DFT results

formula; symmetry; case; method; remark; formation energy [eV]
reidite (ZrSiO4); -; neutral vacant Si site, relative to the pure elements, supercell of 24 atoms; PET-OMat-S (machine-learned potential); -; 13.32
Hf3ZrSe8; P-3m1; neutral Hf vacancy (site 1 of 2), 36-atom cell, from the pure elements; PBE+D3(BJ); -; 7.27
MoWS2Se2; Cm, monoclinic; neutral W-on-Mo antisite (next to 5 S and 1 Se), relative to the pure elements, supercell of 24 atoms; PET-OMat-S (machine-learned potential); doubtful: it includes the strain energy of another functional's geometry; 0.26
B1 PbS; -; neutral interstitial O atom, 32-atom cell, S-rich growth conditions; GGA-PBEsol; doubtful: it includes the strain energy of another functional's geometry; -0.64
NbTaLi2O6; R3, rhombohedral; neutral Nb-on-Ta antisite, relative to the pure elements, supercell of 40 atoms; PET-OMat-S+D3(BJ) (machine-learned potential); -; 1.10
GaAlN2; P3m1; neutral N-on-Al antisite, 36-atom cell, from the pure elements; GGA-PBEsol; -; 9.03
W2Se3Te; Cm, monoclinic; neutral W-on-Te antisite, relative to the pure elements, supercell of 24 atoms; LDA; doubtful: it includes the strain energy of another functional's geometry; 5.03
Si4GeC3; P-43m; neutral Si-on-Ge antisite, 32-atom cell, from the pure elements; PET-OMAD-S (machine-learned potential); -; -0.27